Computed values

r²SCAN gives an In atom (bonded to 6 O; 3.98 Å from the defect) at interstitial H (charge +1; as a hydroxyl; nearest metals Zn at 2.3 Å, Ga at 2.5 Å, Zn at 2.5 Å, In at 2.6 Å and Zn at 2.9 Å) in a-In–Ga–Zn–O with cation ratio In:Ga:Zn = 1:1:4 (remark: such values missed their lab check, which had only other elements; a learned potential made the glass; includes a lasting rearrangement of the glass) a quadrupole coupling C_Q of ¹¹⁵In of -340 MHz and a field-gradient asymmetry η of 0.52.
TASK gives O-vacancy defect near the interface of an amorphous Hf0.5Zr0.5O2 film on amorphous SiO2 (3.1 Å deep in the a-SiO2 layer measured from interface 1, bonded to 2 Si) (remark: one site in one model; a metastable level in HSE06; a nearby site is lower; a lower state of another sort isn't counted; not converged with the cell's size; the same calculation in HSE06 missed its lab check) a transition level above valence band of amorphous Hf0.5Zr0.5O2 (+2/+1) of 2.66 eV.
HSE06 on r2SCAN geometries gives an O atom (neighbours Zn at 1.94 Å (which has 4 O), Ga at 1.95 Å (4 O), In at 2.13 Å (5 O), In at 2.44 Å (5 O); 2.93 Å from the defect) at an O vacancy (charge +1; the missing O was bonded to 1 In and 3 Zn; nearest metals In at 2.1 Å, Zn at 2.1 Å, Zn at 2.4 Å, Zn at 3.0 Å and Zn at 3.1 Å) in low-density a-InGaZnO4 model with ρ = 4.75 g·cm⁻³ (remark: a learned potential made the glass; it may ionize in a larger cell; this form is never the stable one in HSE06) a net s spin on the atom (in its PAW sphere) of 0.009 electrons and a net p spin on the atom (in its PAW sphere) of 0.027 electrons.
ωB97M-V/SMD//B3LYP-D4 predicts that Ge–H bond cleavage in the germanium cluster model GeH2(GeH3)-H by HF2⁻ in aqueous solution (explicit solvation by 3 extra waters, 1 molar etchant, direct channel, not via an adduct) (remark: this method missed its lab check; the change with temperature is unreliable; ωB97M-V's barriers for Ge and SiGe are far above those from measured etch rates) has a Gibbs energy barrier at 80 °C (largest rise from the reactants or any minimum reached first) of 141.2 kJ/mol and a log10 of the Eyring rate per bond in s⁻¹ (80 °C, 1 mol/L of etchant) of -8.0.
GGA-PBEsol predicts that 2-atom Cu cluster on α-SiO2(101) (cristobalite) with a surface Cl density of 4.9 nm⁻² (most stable configuration found, no reaction with the surface) (remark: the same calculation in r2SCAN+rVV10 missed its lab check) has a binding energy per atom against isolated adatoms (positive if bound) of 1.54 eV, an energy to detach one atom as an isolated adatom of 3.09 eV, an energy per atom relative to the bulk metal of 2.37 eV and a binding energy per atom against free atoms (positive if bound) of 1.71 eV.
rev-vdW-DF2 predicts that breakdown of CHCHC(CCH)CHC already adsorbed on ruthenium (10-15) into CHCC(CH)CHC* and CH* (remark: not checked against measurements) has a reaction energy (each species adsorbed separately) of -0.04 eV.
DD-PBE0 on HSE06 geometries predicts that the complex formed by substitutional boron and an interstitial chromium atom in c-Si (charge +1, spin 2, about Cs symmetry, nucleus: Cr with 1 B at 2.23 Å and 9 Si at 2.47 to 2.82 Å, part of the defect and with the most spin) has a net spin on the atom (in its Voronoi cell) of 3.197 electrons.
HSE06 (partly with r2SCAN force constants) + T-matrix and Boltzmann transport gives an interstitial aluminum atom in hexagonal GaN (q = +3, defect density 1×10²⁰ cm⁻³, without phonon-carrier scattering, orientational average) (remark: the same calculation in r2SCAN missed its lab check on dopants that give free carriers; the defect's scattering is probably a little low) a reduction of the lattice thermal conductivity at 300 K of 67 % and an added thermal resistivity at 300 K of 8.6 m K/kW.
PBEsol + Boltzmann transport with a constant mean free path gives Y3Pd2Si3 (No. 63) (r2SCAN-relaxed structure, a < b < c) (remark: the same calculation in r2SCAN missed its lab check; so anisotropic that a polycrystal's value can lie far from the mean) an ordinary weak-field Hall coefficient at 295 K (negative if electron-like) (field along a) of -3.61 ×10⁻¹⁰ m³/C, an ordinary weak-field Hall coefficient at 295 K (negative if electron-like) (field along b) of 3.96 ×10⁻¹⁰ m³/C, an ordinary weak-field Hall coefficient at 295 K (negative if electron-like) (field along c) of 9.66 ×10⁻¹⁰ m³/C and an ordinary weak-field Hall coefficient at 295 K (negative if electron-like) (averaged over directions) of 3.34 ×10⁻¹⁰ m³/C.
transition-state theory on rev-vdW-DF2//r2SCAN+rVV10 gives the reaction N-H* + MoO2Cl2 → N-MoO2Cl* + HCl at a full inhibitor layer of benzotriazole (bound by benzotriazole + NH2* → C6H4N3* + NH3; 3.4 per nm²), less one molecule per cell, on NH2/NH-terminated amorphous Si3N4 (4.3 NH2/nm², 4.3 NH/nm²) (lateral cell area 1.16 nm², under 10 Pa of gas) (remark: not checked against measurements; its edge-sharing tetrahedra may be unusually reactive; one patch of a glass that a learned potential made; the slab has a lower form; with estimated vibrations) a log10 of the rate constant of the reaction from the adsorbed state in s⁻¹ (400 °C) of 2.2.
r2SCAN+rVV10//rev-vdW-DF2 predicts that the reaction ZrCl* + H* → Zr* + HCl* on Si-terminated ZrSi2(021) (axes c < a < b) (remark: this method puts whole depositions too far uphill) has a reaction energy (each species adsorbed separately) of 2.85 eV.
rev-vdW-DF2 predicts that the reaction Al(acac)(CH3)2* → Al(acac)(CH3)* + CH3* on Rh(211) (acac: acetylacetonate) (remark: an earlier saddle may be higher) has a Al-C distance in the transition state (breaking bond) of 2.98 Å, a magnitude of the transition state's imaginary frequency (rigid slab) of 252 cm-1, a net Bader charge on the adsorbate in the transition state of 0.18 e and a zero-point correction to the forward barrier of -0.05 eV.
r2SCAN+rVV10 predicts that monoclinic (P21/c) HfO2 where Gd and Sc occupy 6.25% and 6.25% of the cation sites and compensating vacancies occupy 3.12% of the O sites (σ = 0, single SQS configuration, Hf28Gd2Sc2O62) has a mean Born effective charge of Gd of 3.98 e, a mean Born effective charge of Hf of 5.07 e, a mean Born effective charge of Sc of 3.86 e and a mean Born effective charge of O of -2.54 e.
HSE06 (partly with r2SCAN force constants) + T-matrix and Boltzmann transport gives magnesium on the silicon site in zincblende GeSi (ordered model, q = -2, n_def = 1×10²⁰ cm⁻³, without phonon-carrier scattering) (remark: the same calculation in r2SCAN missed its lab check on dopants that give free carriers; the change in the bonds probably reaches beyond the atoms calculated; the real, disordered material conducts heat much less well) a lattice thermal conductivity at 200 K of 71.7 W/(m K), a lattice thermal conductivity at 400 K of 41.6 W/(m K) and a lattice thermal conductivity at 600 K of 31.1 W/(m K).
HSE06 + Boltzmann transport with a constant relaxation time predicts that Pb2P3O10 (No. 8) (geometry optimized at the r²SCAN level, axis convention c < a < b) (remark: the same calculation in r2SCAN missed its lab check on Hall coefficients for a constant mean free path; a component's sign depends on the scattering that is assumed; so anisotropic that a polycrystal's value can lie far from the mean) has an ordinary weak-field Hall coefficient at 295 K (negative if electron-like) (averaged over directions) of 4.02 ×10⁻¹⁰ m³/C.
harmonic transition-state theory on optB88-vdW//rev-vdW-DF2 predicts that the reaction SiBrCH3* → SiCH3* + Br* on Mo(110) (remark: the same calculation in rev-vdW-DF2 missed its lab check on barriers; no saddle, as the path falls straight to the products; a reactant or product has no intact minimum) has a log10 of the backward rate constant in s⁻¹ (300 °C, per site at unit coverages) of -2.9.
r2SCAN+rVV10 gives yttrium and tantalum co-doped Hf0.5Zr0.5O2, monoclinic P21/c polymorph, 12.5% and 12.5% of cation sites respectively (σ = 0, single SQS configuration, Hf12Zr12Y4Ta4O64) an effective coordination number of Y of 6.7, a mean bond length of Y of 2.246 Å, an effective coordination number of Hf of 6.7, a mean bond length of Hf of 2.131 Å, an effective coordination number of Zr of 6.7 and a mean bond length of Zr of 2.141 Å.
PBE0-D3(BJ) gives the gas-phase reaction B(OiPr)3 + H2S → B(OiPr)2(SH) + iPrOH (remark: not checked against measurements; the barrier from the reactants' complex may be much higher) an activation enthalpy at 298 K (one step, from separated reactants) of 100.7 kJ/mol and an activation entropy at 298 K and 1 bar (one step, from separated reactants) of -153 J/(mol K).
harmonic free energies on RPBE//rev-vdW-DF2 gives an adlayer of atomic I on Si/Ti-terminated Ti5Si3(0001) (1.44 nm² cell) (remark: not checked against measurements; rough, and ignores reactions) an equilibrium coverage (200 °C, under 10 Pa of I2) of 4.2 per nm², an equilibrium coverage (300 °C, under 10 Pa of I2) of 4.2 per nm² and an equilibrium coverage (400 °C, under 10 Pa of I2) of 2.1 per nm².
B2GP-PLYP-D3(BJ)//ωB97X-D3(BJ) gives the gas-phase dissociative ionization e⁻ + TaF5(SMe2) → TaF4(SMe2) + F⁺ + 2 e⁻ (remark: not checked against measurements) a thermochemical threshold energy at 0 K of 23.63 eV.
HSE predicts that N on O's site with added F near the interface of amorphous SiO2 on amorphous InGaZnO4 (model 2) (1.5 Å into the amorphous InGaZnO4 from interface 1) (remark: one site in one model; includes a wider rearrangement of the stack; an unsure charge correction; this method missed its lab check) has a transition level above valence band of amorphous InGaZnO4 (+3/+2) of 1.04 eV.
rev-vdW-DF2 predicts that H diffusion into the Si-terminated Mo3Si(110) surface (1.5 H atoms per nm², from the lowest-energy adsorption site to the lowest-energy subsurface site at depth ≤ 2.15 Å) (remark: not checked against measurements) has an overall barrier (without zero-point energy) of 0.91 eV, a zero-point correction to the barrier of 0.03 eV and a rate prefactor (300 °C) of 6e+12 s⁻¹.
LDA gives P42/nmc tetragonal ZrO2:(Sc,F), Sc on 3.12% of cation sites, F on 1.56% of anion sites (σ = 0, single SQS configuration, Zr31ScO63F) (remark: the same calculation in r2SCAN+rVV10 missed its lab check) a mean static permittivity (at fixed strain) of 40.6, a lowest principal static permittivity (at fixed strain) of 20.3, a middle principal static permittivity (at fixed strain) of 49.6 and a highest principal static permittivity (at fixed strain) of 51.8.
LAK on r2SCAN geometries predicts that a Zn atom (bonded to 4 O and 1 H; to 4 O without the defect; 1.77 Å from the defect) at an O vacancy holding one H (charge -1; as H on metal; the missing O was bonded to 2 Ga and 1 Zn; nearest metals Ga at 1.7 Å, Zn at 1.8 Å, Ga at 2.5 Å, Zn at 3.1 Å and Zn at 3.3 Å) in a-Ga-Zn-O (cation ratio Ga:Zn = 1:5) (remark: such values missed their lab check; a learned potential made the glass; metals trap two of the electrons, and in HSE06 such forms are almost never as stable as charge +1) has a quadrupole coupling C_Q of ⁶⁷Zn of 20.7 MHz.
GGA-PBEsol predicts that the band of the rock of CH3 bonded to Si (mixed with the antisymmetric Si-C stretch of CH3 bonded to Si; the 3rd highest in wavenumber of 3 such; 2 modes per cell) at the reacting site after the step O-H* + SiMe3(NMe2) → O-SiMe3* + HNMe2 on HfO2(001) (monoclinic, hydroxylated, 7.6 bridging OH/nm²) (simulation cell of 1.1 nm²) (remark: not checked against measurements; the product may have lower forms; rough, from few k-points) has an infrared intensity (per cell, summed over both in-plane directions) of 1.9 km/mol.
ωB97M-V//ωB97X-D3(BJ) predicts that the gas-phase dissociative ionization e⁻ + Mo(NtBu)2Br2 → Mo(NtBu)2Br⁺ + Br + 2 e⁻ (remark: not checked against measurements) has a thermochemical threshold energy at 0 K of 10.78 eV.
B3LYP-D4/C-PCM predicts that the aqueous oxidation of the Si-C bond of Si(OH)3-CH3 (a cluster model of a low-k organosilicate) by H2O2 with F⁻ (3 extra explicit H2O, preassociated etchant at 1 mol/L, multistep oxidation) (remark: this method missed its lab check) has a Gibbs energy rise at 25 °C (between the two points that set ωB97M-V's barrier) of 142.4 kJ/mol.
LDA predicts that a stack of MoS2, WS2 and WS2 (bottom to top) in AbA BcB CaC stacking (stacking listed bottom to top, anions in uppercase, layers strained to a common in-plane lattice constant) (remark: not checked against measurements) has a valence band maximum relative to the vacuum above of -5.435 eV and a conduction band minimum relative to the vacuum above of -4.465 eV.
r²SCAN gives an interfacial O vacancy in the SiO2/Si(001) model 2 (5.0 Å into the amorphous SiO2 from interface 1, total charge 0, reaction: Si-Si + H2O → Si-OH + H-Si) (remark: one path at one site in one model; may include a change elsewhere in the stack; not checked against measurements) an energy of the initial state relative to the neutral site alone and H2O in the gas of -0.38 eV, an energy of the transition state relative to the neutral site alone and H2O in the gas of 0.95 eV and an energy of the final state relative to the neutral site alone and H2O in the gas of -2.06 eV.
B2GP-PLYP-D3(BJ)//ωB97X-D3(BJ) gives the gas-phase dissociative ionization e⁻ + Te(iPr)Cl → TeCl + iPr⁺ + 2 e⁻ (remark: not checked against measurements) a thermochemical threshold energy at 0 K of 9.44 eV.
a collision-limit estimate on r2SCAN-D4//PBE0-D3(BJ) gives the gas-phase reaction BMe2(CH2tBu) → BMe2 + CH2tBu (remark: not checked against measurements) a log10 of an upper bound on the high-pressure rate constant in s⁻¹ (200 °C) of -21.3, a log10 of an upper bound on the high-pressure rate constant in s⁻¹ (300 °C) of -14.0 and a log10 of an upper bound on the high-pressure rate constant in s⁻¹ (400 °C) of -8.8.
r2SCAN+rVV10 gives a single Mo adatom on Co(0001) with a quarter monolayer of N (remark: this method missed its lab check on metal adatoms; a lower site may have been missed; the adatom is metastable, as it's lower once it enters or rearranges the surface; the added element's arrangement is assumed) an adsorption energy from the free atom (negative if bound) of -5.810 eV.